First-principles data

r2SCAN run on ScAsO3 (space group R3m), neutral Sc vacancy defect (VSc), 35 atoms per supercell finished: average outward breathing displacement of the defect's nearest neighbours = -0.247 angstrom, maximum host-atom displacement = 2.184 angstrom